Q: What does DD-PBE0 on HSE06 geometries give for Co on Si's site in 3C-SiC (space group F-43m) (3C polytype, charge 0, spin 1/2, about Cs symmetry, nucleus: C with 3 Si at 1.85 to 1.86 Å and 1 Co at 1.94 Å, 1.94 Å from the atom with the most spin)?
A: The isotropic ¹³C hyperfine coupling a is 28.9 MHz, the axial ¹³C hyperfine coupling b (A∥ = a + 2b) is 13.7 MHz and the net spin on the atom (in its Voronoi cell) is 0.123 electrons.

Q: What does DD-PBE0 on HSE06 geometries give for Cd_C in cubic diamond (C) (charge +1, spin 3/2, about Td symmetry, nucleus: C with 4 C at 1.52 to 1.55 Å, 2.27 Å from the atom with the most spin, mean of 12 alike)?
A: The isotropic ¹³C hyperfine coupling a is 9.89 MHz, the axial ¹³C hyperfine coupling b (A∥ = a + 2b) is 1.80 MHz and the net spin on the atom (in its Voronoi cell) is 0.039 electrons.